r²SCAN+D3(BJ) gives neutral Te on the Pt site (Te<sub>Pt</sub>) (next to 3 Se and 3 Te) in PtSeTe [P-3m1] (36-atom cell, from the pure elements) a ΔE<sub>f</sub> of 1.89 eV.
DFT-r2SCAN predicts that a neutral Cd vacancy in Cs3CdCl5 [I4/mcm] (36-atom cell, from the pure elements) has a ΔE<sub>f</sub> of 5.39 eV.
PET-OMat-S (machine-learned potential) gives neutral Au on the Y site (Au<sub>Y</sub>) in YAuBi<sub>2</sub> [P4/mmm] (32-atom cell, from the pure elements) a ΔE<sub>f</sub> of 2.20 eV.
SevenNet-l3i5 (machine-learned potential) gives a neutral Au-on-Nb antisite in NbRuAu [Cmcm] (36-atom cell, from the pure elements) a ΔE<sub>f</sub> of 1.15 eV.